Calculated properties

Crystal, Symmetry, System, Functional, Remark, Result
LaRh2CoGa4, R-3m, "neutral Rh vacancy, 32-atom cell", GGA-PBEsol, -, D(E) averaged from about 0.4 eV below to about 0.4 eV above E_F 0.508 states/eV per atom
orthorhombic Fr4RbBr5, "Immm, no. 71", -, GGA-PBEsol, without LO-TO splitting, top zone-centre optical mode 93 cm^-1
rhombohedral Co2AgCu, "R3m, no. 160", "(11-20) surface, 7.8 Å thick", GGA-PBEsol, -, work function Φ 4.36 eV
orthorhombic Sc6Zn2Cd3Si, "Amm2, no. 38", -, HSE06 hybrid DFT, -, theoretical band gap 0.00 eV
tetragonal BaCa3Pd, "I4mm, no. 107", "(100) surface, 8.6 Å thick", GGA-PBEsol, -, work function Φ 2.73 eV
tetragonal Ca2Cu3InGa4, "P-4m2, no. 115", "neutral antisite Ga on the Ca sublattice (Ga_Ca), periodic cell with 30 atoms", r2SCAN meta-GGA, -, average outward breathing displacement of the defect's nearest neighbours -0.082 Å; greatest distance moved by any host atom 2.187 Å
TaMoN, P4/nmm, -, WC, -, D(E) averaged from about 0.4 eV below to about 0.4 eV above E_F 0.288 states/eV per atom
triclinic Mg4In5Ga, "P-1, no. 2", -, HSE06 hybrid DFT, -, D(E) averaged from about 0.2 eV below to about 0.2 eV above E_F 0.324 states/eV per atom